amorphous In-Zn-O with In:Zn = 1:2, O atom (bonded to 2 In and 2 Zn; 2.80 Å from the defect) at an O vacancy holding two H (charge +2; as one H on metal and a hydroxyl; the missing O was bonded to 2 In and 1 Zn; nearest metals Zn at 1.9 Å, In at 2.0 Å, In at 2.0 Å, In at 3.2 Å and Zn at 3.9 Å) / r2SCAN (remark: such values missed their lab check; a learned potential made the glass) / NQCC C_Q for ¹⁷O 2.80 MHz / quadrupolar asymmetry parameter η_Q 0.32
Co (space group P63/mmc, no. 194), hydrostatic tensile loading / r2SCAN / negative pressure −P at an average linear strain of 0.8% 5.12 GPa / negative pressure −P at an average linear strain of 2% 11.8 GPa / negative pressure −P at an average linear strain of 4% 20.2 GPa / negative pressure −P at an average linear strain of 6% 26.3 GPa
NH2 adsorbed on GaAs(100)-(2×2), ending in As dimers with one H each, coverage 0.78 per nm², intact / HSE06-D3//r²SCAN+rVV10 (remark: not checked against measurements; the program warned about an electronic state; a self-trapped state could be lower; the gap nearly closes, so it's sensitive to the cell and method; at best metastable, as a reacted form is lower in r2SCAN+rVV10) / adsorption energy, negative when adsorption is favourable -0.83 eV
N on O's site with added H near the interface of amorphous Al2O3 on amorphous In3GaZn2O8, 0.1 Å into the amorphous In3GaZn2O8 from interface 1 / TASK (remark: one site in one model; one charge is only metastable; the glass itself may hold the carrier; the passivant doesn't stay bonded at the defect; includes a wider rearrangement of the stack; its depth differs with its charge; the same calculation in HSE06 missed its lab check) / (+4/+3) charge transition level above the VBM of amorphous In3GaZn2O8 2.38 eV
HfSiO4 (space group I41/amd), Y on Hf's site next to a vacancy of O, charge 0, spin 1/2, about Cs symmetry, nucleus: O with 1 Si at 1.63 Å and 2 Hf at 2.11 to 2.31 Å, 3.29 Å from the atom with the most spin, mean of 2 alike / HSE06 (remark: this charge is never the stable one) / ¹⁷O principal hyperfine coupling constant (smallest in magnitude) -2.19 MHz / intermediate-magnitude principal value of the ¹⁷O hyperfine tensor -2.34 MHz / ¹⁷O HFC principal value A_ii (greatest in magnitude) -7.24 MHz / core-polarisation term of the isotropic ¹⁷O HFCC 1.13 MHz
the aqueous conversion of [Ru(C2H3O2)2(OH)(H2O)3] (octahedral, doublet, ligand bound by 2 carboxyl O) to [Ru(C2H3O2)2(OH)(H2O)2] (octahedral, doublet, ligand bound by 3 carboxyl O), balanced by liquid water; ligand, in any protonation state: acetate / ωB97M-V/SMD//B3LYP-D4 with no outer waters (remark: not checked against measurements) / standard ΔG at 25 °C 17.5 kJ mol⁻¹
MnCl2 (10-14), reaction Mn* + 2 Cl* + 2 PF3(g) → Mn vacancy + MnCl2(PF3)2(g) at a top Mn atom (originally bonded to 5 Cl), surface area of 1.58 nm² per cell / rev-vdW-DF2//r²SCAN+rVV10 (remark: not checked against measurements) / overall reaction energy, normalised to the number of atoms removed 1.78 eV
AlN, substitutional Se on the N site (Se(N)), charge 0, spin 1/2, about Cs symmetry, nucleus: Se with 4 Al at 2.28 to 2.36 Å, part of the defect, 2.36 Å from the atom with the most spin / HSE06 / ∫(ρ↑ − ρ↓) dV over the atom's Voronoi cell 0.000 electrons
bare Cu(111) surface, one impact of a neutral 50 eV Ar atom, target at 0 K, bombarded at 30° to the normal, line of incidence 0.53 and 1.92 Å from two Cu atoms in the top surface plane / RPBE on r²SCAN geometries (remark: not checked against measurements; one trajectory, not a mean) / net energy change of the relaxed slab plus any departed species at rest, relative to the pristine slab and the free projectile 1.32 eV
hydrogenated amorphous silicon carbonitride (SiCN:H) with 21% H (modelled as Si46N32C26H28), reaction Si-H + HBr → Si-Br + H2 of one molecule with one Si-H bond, at one 1.5 Å bond picked as typical, with the attacked Si bonded to H at 1.50, C at 1.82, C at 1.84 and C at 1.88 Å, and the leaving H to 1 Si / PBE0-D3(BJ) on r²SCAN+rVV10 geometries (remark: the glass is a bond-switching model; this glass's gap and easiest reactions may be those of defects) / calculated gamma-point energy gap of the simulation cell before exposure to the molecule 3.17 eV / calculated cell bandgap at the Γ point with the molecule adjacent, prior to reaction 2.76 eV / calculated zone-center band gap of the transition-state supercell 2.70 eV / calculated E_g(Γ) of the product cell 3.08 eV
α-cristobalite SiO2(101) with 4.9 single silanols per nm², reaction O-Fe(iPr-amd)* + H2O + H2O → O-Fe(OH)* + HiPr-amd + H2O (co-reactant's ligand exchange; following O-H* + Fe(iPr-amd)2 → O-Fe(iPr-amd)* + HiPr-amd; the grafted Fe is bonded to one O and one OH of the surface; iPr-amd = N,N'-diisopropylacetamidinato), 1.63 nm² cell / rev-vdW-DF2//r²SCAN+rVV10 (remark: r2SCAN+rVV10 missed its lab check on barriers) / activation energy from the adsorbed state 0.22 eV / apparent activation energy (TS relative to the separated reactants) -1.02 eV / reverse reaction barrier relative to the adsorbed product state 0.32 eV / effective energy barrier including the desorption step (largest climb from any state to any later state) 1.91 eV
reactant complex (RC) of the protolysis Ta(CH3O)(CH3)3Cl(g) + CH3OH(g) → Ta(CH3O)2(CH3)3(g) + HCl(g), total electron spin 0 / ωB97X-D3(BJ) / r(H–Cl) for the bond made in the reaction 3.22 angstrom / Mayer bond order of the H–Cl bond formed in the reaction 0.00
amorphous In-Ga-Zn oxide (In:Ga:Zn = 4:2:3), In atom (bonded to 5 O; 3.89 Å from the defect) at an O vacancy holding two H (charge 0; as two H on metals; the missing O was bonded to 1 In, 1 Ga and 2 Zn; nearest metals Ga at 1.6 Å, Zn at 1.9 Å, In at 2.5 Å, Zn at 2.7 Å and Zn at 3.4 Å) / HSE06 on r²SCAN geometries (remark: such values missed their lab check, which had only other elements; a learned potential made the glass) / C_Q(¹¹⁵In) 249 MHz
SiF4 on GaN(0001) with 75% of top Ga sites capped by NH2 and 25% by NH3, adsorbed without dissociation, 0.95/nm² / ωB97M-V//r²SCAN+rVV10 (remark: not checked against measurements; the slab has an unscreened polarization field) / adsorption energy, negative when adsorption is favourable -0.33 eV
F diffusion along the Σ9 (221)[1-10] STGB in bcc W / PBEsol (remark: the same calculation in r2SCAN missed its lab check; may depend on the cell's width) / F–V pair migration energy along [1-10] (W sites) 1.30 eV / F–V pair migration energy along [11-4] (W sites) 2.11 eV / F_i migration barrier, [1-10] direction 1.37 eV / F_i migration barrier, [11-4] direction 1.63 eV
adsorbed CNH2 → adsorbed CNH + adsorbed H on θ-CuAl2(101) with Al/Cu termination / r²SCAN+rVV10//rev-vdW-DF2 (remark: not checked against measurements) / energy of reaction with all species adsorbed separately -0.17 eV
clean GaP(110), etch step *GaF + HF(g) → *GaF-F + H (on 1 P) (HF splitting its H-F bond; once the site has reacted with 1 HF), surface area of 1.25 nm² per cell / RPBE//r²SCAN+rVV10 (remark: not checked against measurements) / energy of adsorption before the reaction step (negative if bound) -0.52 eV
OsAl (space group Pm-3m, no. 221), free-standing wire, 1.17 nm across and running along [100],, periodic Al12Os12 cell of 24 atoms, current parallel to the wire, at 300 K / PBEsol on rescaled r²SCAN geometries (remark: not checked against measurements; functionals differ widely on its moments) / ballistic conductance G_b with E_F shifted by -0.2 eV 14.8 G₀ / ballistic conductance G_b with E_F shifted by -0.1 eV 13.4 G₀ / ballistic conductance G_b with E_F shifted by +0.1 eV 12.9 G₀ / ballistic conductance G_b with E_F shifted by +0.2 eV 11.9 G₀
the product complex of the gas-phase ligand exchange Al(CH3)2Cl + Al(N(CH3)2)3 → Al(N(CH3)2)(CH3)2 + Al(N(CH3)2)2Cl, singlet / ωB97M-V//ωB97X-D3(BJ) (remark: not checked against measurements) / relative enthalpy at 298 K (vs. separated reactants) -247.7 kJ mol⁻¹
gas-phase H2S activation by Ru(CO)4 through oxidative addition to yield RuH(SH)(CO)4 / ωB97X-D3(BJ) / Δ_rS(298 K, 1 bar) -156.4 J/(mol K) / ΔZPE_rxn 10.0 kJ mol⁻¹
amorphous Ga2O3, O atom (of a hydroxyl; neighbours Ga at 1.98 Å (which has 5 O), Ga at 2.01 Å (5 O); H at 0.970 Å; 0.97 Å from the defect) at interstitial H (charge -1; as a hydroxyl; nearest metals Ga at 2.4 Å, Ga at 2.5 Å, Ga at 2.8 Å, Ga at 3.0 Å and Ga at 3.0 Å) / r²SCAN ΔSCF (remark: a learned potential made the glass; metals trap two of the electrons; includes a lasting rearrangement of the glass; without the cell's charged background, about 0.2 eV higher per unit of positive charge) / E_B(O 1s) − ⟨E_B(O 1s, defect-free film)⟩ 0.48 eV
Ir(MeCp)(chd) adsorbed on Ir(211) precovered with 1.6 (MeCp) per nm², 1.82 nm² cell, chd: 1,3-cyclohexadiene / r²SCAN+rVV10//rev-vdW-DF2 (remark: the same calculation in rev-vdW-DF2 missed its lab check on clean surfaces; an adsorbate's ring lies on the surface, and has nearly left its metal) / surface binding energy of the adsorbate, E_b (negative if bound) -3.83 eV
Si(100)-(2×1), with one Cl on each dimer atom, Ta atom (in F5Ta; bonded to 5 F, and to Cl of the surface) of reacted TaF5 (turned into ClF5Ta (with Cl from the slab, on Si)), coverage 0.85 per nm² / r²SCAN ΔSCF on r²SCAN+rVV10 geometries (remark: not checked against measurements; other products may be lower; less sure for a transition metal in a compound) / initial-state contribution to the Ta 4f7/2 core-level shift relative to Ta bonded to 5 F in gas-phase TaF5 -0.43 eV
a-InGaZnO (In:Ga:Zn = 2:3:1), O atom (bonded to 1 In and 2 Ga; 2.72 Å from the defect) at an O vacancy holding two H (charge +2; as one H on metal and a hydroxyl; the missing O was bonded to 2 In and 2 Ga; nearest metals Ga at 1.9 Å, Ga at 2.4 Å, In at 2.5 Å, In at 3.0 Å and In at 3.4 Å) / r2SCAN (remark: such values missed their lab check; a learned potential made the glass) / NQCC C_Q for ¹⁷O 4.80 MHz / quadrupolar asymmetry parameter η_Q 0.46